BaAgBiTe3(010) (P2_1/m, no. 11), film thickness 6.8 Å / DFT-r2SCAN / ionisation energy 4.62 eV
Ba2Mg17 (R-3m, no. 166), Sr-for-Ba substitution (Sr_Ba), sublattice concentration 1/4 / DFT-r2SCAN / density of states within about 0.4 eV of the Fermi energy 0.484 states/eV per atom
IrRh2Al8 (P1) / r2SCAN+SOC / density of states within about 0.4 eV of the Fermi energy 0.316 states/eV per atom
Mg2HgZn2Te5 (Imm2), (100) surface, 4.4 Å film / DFT-r2SCAN / computed E_g (direct) 2.558 eV
orthorhombic-II HfO2, Co-for-Hf substitution (Co_Hf), 25% Co-doped / rSCAN / total magnetization of the cell 1 μB / largest atomic spin magnetic moment 1.088 μB
PdGeSe3 (C2/m, no. 12), I-for-Se substitution (I_Se) (site 1 of 3), sublattice concentration 1/18 / DFT-PBEsol (remark: doubtful: it includes the strain energy of another functional's geometry) / substitution energy E_sub 0.53 eV
Y2Cu2Te (P-6m2, no. 187) / SevenNet-0 (machine-learned potential) / elastic stiffness constant C44 30.66 GPa / Poisson's ratio ν_H in the Hill approximation 0.334
ordered Ta0.5Nb0.5Mo (P4/mmm, no. 123) / DFT-PBEsol / density of states within about 0.4 eV of the Fermi energy 0.666 states/eV per atom
Cd2Hg4STe5 (P3m1, no. 156), neutral S on the Te site (S_Te) (site 5 of 5), 36-atom host supercell / DFT-PBEsol / computed E_gap (HOMO-LUMO) 0.000 eV
Pd2Sn3(0001) (P6_3/mmc, no. 194), film thickness 13.0 Å / r2SCAN+SOC / E_surf 0.86 J m-2
SmZn2Al2 (I4/mmm, no. 139) / SevenNet-l3i5 (machine-learned potential) (remark: not the ground state) / incompressibility 81 GPa
Au4CuGa2(110) (Pbam, no. 55), film thickness 10.9 Å / DFT-HSE06 / density of states within about 0.2 eV of the Fermi energy 0.257 states/eV per atom
ordered Rb0.2K0.8F, thin (110)-oriented layer, thickness ≈ 11 Å, indexed as {321} in the underlying cubic cell, Na substituted for the outermost K / DFT-PBEsol / electron affinity (EA) 1.32 eV
Ga5AlN3Sb3(010) (Cm, no. 8), film thickness 16.7 Å / DFT-PBEsol / ionisation energy 4.65 eV
Ir8Pt (I4/mmm, no. 139) / DFT-r2SCAN / lattice parameter along the a axis 8.182 angstrom / c 3.851 angstrom / ρ 22.32 g/cm^3 / mean nearest-neighbour (NN) spacing 2.688 angstrom / smallest interatomic separation 2.675 angstrom
PdNi2Si3 (P4mm, no. 99), Al-for-Si substitution (Al_Si) (site 1 of 6), sublattice concentration 1/24 / MS-B86bl / density of states within about 0.4 eV of the Fermi energy 0.264 states/eV per atom
ZnPSeS2, neutral Se on the P site (Se_P) in a sheet, 30-atom supercell, referenced to the pure elements / DFT-r2SCAN (remark: doubtful: the cell, or its vacuum, may be too small for this result) / formation energy 2.26 eV
NbFeNi2 (I4/mmm) / PBEsol+DMFT / largest paramagnetic-state d-shell local moment at long times 1.293 μB / largest instantaneous d-shell moment m_inst 2.092 μB
Nb5Si3 (P63/mcm), Pb substituting for Si, 1 in 12 / HSE12s (remark: doubtful: the average over energy may be far from the value at the Fermi level itself, and can even change the other way) / density of states within about 0.4 eV of the Fermi energy 0.439 states/eV per atom
ordered Sc0.2In0.8N (Cm, no. 8), neutral N self-interstitial (N_i), 30-atom host supercell / OFR2 / total magnetization of the cell 1.074 μB / largest atomic spin magnetic moment 0.384 μB
VPd3 (Pm-3m), Mo substituting for V, 25% Mo / mBEEF / total magnetization of the cell 6.082 μB / largest atomic spin magnetic moment 1.994 μB
CaCu2O3 (Pmmn), H substituting for O (4-fold site), 4.17% H / DFT-r2SCAN / lattice parameter along the a axis 4.123 angstrom / unit-cell parameter b 10.01 angstrom / c 3.523 angstrom / average distance from the dopant site to its 2 nearest neighbors 1.625 angstrom / per-atom volume change ΔV/V_0 -0.638 %
WSn3S5Se3 (Cm), As substituting for S (site 1 of 3), 1 in 10 / DFT-r2SCAN / density of states within about 0.4 eV of the Fermi energy 0.268 states/eV per atom
RhAuCu4 (F-43m), neutral Cu vacancy, 24-atom cell, from the pure elements / DFT-r2SCAN / formation energy 0.48 eV